Computed values

- gaseous ZnEt(OH), name: ethyl(hydroxo)zinc: G0W0@ωB97X-D3(BJ)//ωB97X-D3(BJ) (remark: not checked against measurements) binding energy of occupied level 2, counted from the highest, with levels of like energy grouped 10.7 eV, binding energy of occupied level 3, counted from the highest, with levels of like energy grouped 11.6 eV, binding energy of occupied level 4, counted from the highest, with levels of like energy grouped 12.6 eV, binding energy of occupied level 5, counted from the highest, with levels of like energy grouped 13.0 eV, binding energy of occupied level 6, counted from the highest, with levels of like energy grouped 14.6 eV, binding energy of occupied level 7, counted from the highest, with levels of like energy grouped 14.8 eV
- gaseous In(NHMe)3, name: tris(methylamido)indium: G0W0@ωB97X-D3(BJ)//ωB97X-D3(BJ) (remark: not checked against measurements) binding energy of occupied level 2, counted from the highest, with levels of like energy grouped 9.2 eV, binding energy of occupied level 3, counted from the highest, with levels of like energy grouped 11.1 eV, binding energy of occupied level 4, counted from the highest, with levels of like energy grouped 12.9 eV, binding energy of occupied level 5, counted from the highest, with levels of like energy grouped 13.8 eV, binding energy of occupied level 6, counted from the highest, with levels of like energy grouped 14.5 eV, binding energy of occupied level 7, counted from the highest, with levels of like energy grouped 14.6 eV